| crystal | space group | system | functional | mean Li–O distance (defect Li to 2 O neighbours) [Å] | total magnetic moment (spin contribution) [μ_B] |
|---|---|---|---|---|---|
| wurtzite ZnO | P63mc | Cu on Zn's site next to interstitial Li, charge 0, Cs symmetry | r2SCAN meta-GGA | 1.854 | 0 |